Calculated properties

HSE06 hybrid DFT run on Pb2CdSnSe4 (R3m), (11-20) surface, 8.4 Å film finished: ionization energy = 5.03 eV
HSE06 hybrid DFT run on Li₃Ag₂Au₄ (C2/m, #12) finished: computed band gap = 0.00 eV
DFT (PBEsol) run on Ga5P4Sb (I-4) finished: bulk modulus = 76 GPa
TM run on Y₂MgS₃ (P3̄m1, #164), neutral S-site vacancy (next to 3 Mg and 3 Y), 24-atom supercell, referenced to the pure elements (remark: doubtful: it includes the strain energy of another functional's geometry) finished: formation energy = 4.42 eV
HSE06 hybrid DFT run on W₄CrSc (Cm, #8) finished: density of states within about 0.4 eV of the Fermi level = 0.548 states/eV per atom, energy of mixing from ScCr5 and ScW5 in the C2/m structure = -19.71 meV/atom
HSE12 run on Zn₃CdS₃Se (P3m1, #156), neutral Cd antisite on the Zn site (next to 1 S and 3 Se), 32-atom host supercell finished: computed widest gap near the Fermi level = 2.699 eV, computed gap between filled and empty levels = 2.699 eV
rev-vdW-DF2 run on Pt4Ag2Se7S (C2), far pair finished: density of states within about 0.4 eV of the Fermi level = 0.455 states/eV per atom
DFT-LDA run on Cd₂Rb₂OSe₂(010) surface (C2/m, #12), film thickness 10.6 Å finished: electron affinity = 3.50 eV